Computed values

GGA-PBEsol gives trigonal ScLuO3 (P3m1) (uniaxial strain ε = -3% along [1-100]) a lattice parameter a of 3.401 Å, a c-axis lattice parameter of 5.625 Å, a density of 7.685 g/cm^3, an average distance from each atom to its closest neighbor of 2.114 Å, a d_min(Sc–first shell) of 2.041 Å and a longest Sc bond length in the first coordination shell of 2.102 Å. DFT-LDA predicts that hexagonal ordered Sn0.5Ge0.5 (P6_3mc) (uniaxial strain ε = +2.4% along [0001]) has a min. optical phonon freq. at Γ (imag. as negative) of 43.90 cm^-1.